First-principles data

1. TiN(111), with a full layer of O in the places of the next N, and H on one O in three, band of the Mo-O stretch of O bonded to Mo and three Ti (mixed with the symmetric Ti-O stretch of O bonded to Mo and three Ti; one mode per cell) at the reacting site after the step O-H* + MoO2Cl2 → O-MoO2Cl* + HCl, 0.9 nm² cell: rev-vdW-DF2 (remark: an idealized termination; the product may have lower forms) mean bond length ⟨r⟩ of the stretching bonds 1.917 Å
2. diffusion of the pair of substitutional Cl and a vacancy on Ir sites along the Σ5 (310)[001] symmetric tilt grain boundary in CsCl-type IrAl: DFT (r2SCAN) (remark: not checked against measurements; a path might leave an antisite behind; a lower path may exist) migration barrier along [1-30] 5.48 eV, minimum migration barrier over directions, relative to the bulk value -1.84 eV, migration barrier in the easiest direction minus the bulk's, plus the segregation energy -3.39 eV
3. non-crystalline MgSiO3, one Ne atom, at one cell's bottleneck, in a ring of 2 Mg, 3 Si and 5 O atoms, centred 2.03 Å from the nearest atom of the undisturbed glass, closest contact Ne to O 2.31 Å, at the transition state: r²SCAN+rVV10 (remark: a learned potential made the glass; bonds of the glass change) harmonic vibrational frequency of the guest's highest mode with the glass atoms frozen 360 cm-1, harmonic wavenumber ν̃ of the 2nd highest guest mode in a rigid glass matrix 210 cm-1
4. HfO2 (Pca21), C on O's site next to Sr on Hf's site, charge -1, at a 3-fold site of O, C1 symmetry: DFT (r2SCAN) C-O bond distance at the defect site 1.469 Å, net spin magnetic moment 1 Bohr magnetons
5. 2H-MoS2 (P6_3/mmc, No. 194), O–O defect pair (O_S–O_S), 2H polytype, at the measured lattice, charge 0, D3h symmetry, local vibrational mode: the 2nd highest of 4, shared by the defect's O and O: RPBE ω_harm 512 cm-1
6. HfB2 (P6/mmm, No. 191), V_Hf–Cl complex: r²SCAN+rVV10 on rescaled r²SCAN geometries (remark: not checked against measurements) base-10 logarithm of the number of vacancies per host atom needed to bind half of the chlorine atoms at 100 °C -105.9, base-10 logarithm of the number of vacancies per host atom needed to bind half of the chlorine atoms at 400 °C -59.2, base-10 logarithm of the number of vacancies per host atom needed to bind half of the chlorine atoms at 800 °C -37.6
7. polar orthorhombic (Pca21) Hf0.5Zr0.5O2 with Sr on 3.12% of the cation sites, compensating vacancies on 1.56% of the O sites and uncompensated vacancies on 3.12% of the O sites, stress-free, one quasi-random Zr16Hf15SrO61 cell, single domain, axis 1 the long one and 3 along the polarization as counted from fluorite: DFT-PBEsol (remark: not checked against measurements) stiffness tensor element c11 345 GPa, stiffness tensor element c22 360 GPa, stiffness tensor element c33 348 GPa, stiffness tensor element c23 123 GPa, stiffness tensor element c13 114 GPa, stiffness tensor element c12 141 GPa
8. pseudomorphic Al0.25Ga0.75N on GaN(0001), Al atom (bonded to 3 N at 1.88 to 1.90 Å; 1.9 Å from the defect's centre; 3.6 Å into the Al0.25Ga0.75N from the interface at the N face (000-1) of GaN) at an N vacancy (charge 0; spin moment 1 μB; 4.1 Å into the Al0.25Ga0.75N from the interface at the N face (000-1) of GaN) in a stack: HSE06 ΔSCF (remark: atoms' shifts narrowly missed their lab check; one small model of the interface; the alloy is an ordered stand-in; the mean of any spin-split line; includes a move of the unpaired electrons, which photoemission may not show; the frozen core made Al's shifts 12% off in test molecules) Al 2p core-level shift (CLS) referenced to the same atom in the defect-free cell 0.02 eV
9. cyclo[C(CH3)CH2CH2CH2CH]* → cyclo[C(CH3)CH2CH2CHCH]* + H* on the Al-terminated D0_23-ZrAl3(110) surface: RPBE//rev-vdW-DF2 (remark: not checked against measurements) ΔE_rxn (species adsorbed separately) 0.04 eV
10. amorphous multicomponent oxide with In, Ga and Zn cations in a mole ratio of 1:3:2, O atom (bonded to 1 In, 1 Ga and 1 Zn; 1.84 Å from the defect) at interstitial H (charge -1; as a hydroxyl; nearest metals Zn at 2.3 Å, Zn at 2.4 Å, Ga at 2.6 Å, In at 2.6 Å and In at 3.0 Å): LAK on r²SCAN geometries (remark: such values missed their lab check; a learned potential made the glass; metals trap two of the electrons, and in HSE06 such forms are almost never as stable as charge +1) ¹⁷O quadrupolar coupling constant C_Q 4.71 MHz
11. excess Ru atom in non-crystalline As2Se3, charge state 0, averaged over cells: DFT (r2SCAN) (remark: a learned potential made the glass) atoms-in-molecules charge of Ru at the migration TS 0.29 e, total magnetisation at the diffusion saddle point 1 Bohr magnetons, shortest interatomic distance to Ru at the migration transition state 2.35 Å, strain energy of the glass at the transition state of migration 2.28 eV
12. c-In2O3, Ge–Mg defect pair (Ge_In–Mg_In), charge 0, on the In site with 6 O at 2.18 Å and the In site with 6 O at 2.13 to 2.23 Å, atom: Mg with 6 O at 2.06 to 2.38 Å, part of the defect: DFT (r2SCAN) ground-state Bader charge of Mg 1.70 e
13. 4H-SiC (P63mc), Mg on Si's site next to interstitial C, 4H polytype, charge +1, spin 1/2, on the quasi-cubic site of Si, about Cs symmetry, nucleus: C with 1 C at 1.52 Å and 3 Si at 1.91 to 1.95 Å, 1.52 Å from the atom with the most spin: r²SCAN on HSE06 geometries spin density integrated over the atom's Voronoi cell 0.060 electrons
14. non-crystalline In-Ga oxide of metal composition In:Ga = 3:1, In atom (bonded to 5 O; 3.93 Å from the defect) at interstitial H (charge -1; as H on metal; nearest metals In at 1.9 Å, In at 1.9 Å, In at 2.4 Å, In at 3.1 Å and In at 3.2 Å): LAK on r²SCAN geometries (remark: such values missed their lab check, which had only other elements; a learned potential made the glass; usually not the lowest form at this charge) ¹¹⁵In NQCC (C_Q) -156 MHz
15. non-crystalline Ga-Zn oxide of metal composition Ga:Zn = 2:1, Ga atom (neighbours O at 1.83, 1.85 and 1.86 Å; H at 1.59 Å; nearest metal Ga at 2.87 Å; 1.59 Å from the defect) at an O vacancy holding two H (charge +2; as one H on metal and a hydroxyl; the missing O was bonded to 2 Ga and 1 Zn; nearest metals Ga at 1.7 Å, Zn at 2.0 Å, Ga at 2.5 Å, Zn at 2.9 Å and Ga at 3.1 Å): DFT (r2SCAN) (remark: such values missed their lab check; a learned potential made the glass; includes a lasting rearrangement of the glass; the sign means little, as η is near 1) ⁷¹Ga C_Q 9.9 MHz, electric-field-gradient (EFG) asymmetry η 0.90
16. an O vacancy near the interface of Al2SiO5 on GaN(0001), 1.1 Å into the amorphous Al2SiO5 from interface 2, the N face, (000-1), of GaN against Al2SiO5, total charge 0, reaction: among the atoms of the O vacancy + H2, a step that breaks Al-Si and H-H and forms Al-H, Al-H, Al-H, O-Si and Si-H: RPBE (remark: one path at one site in one model; not checked against measurements) initial-state energy on the reaction path, measured from the bare neutral site and isolated H2 0.54 eV, energy of the final state with respect to the neutral site plus free H2 0.46 eV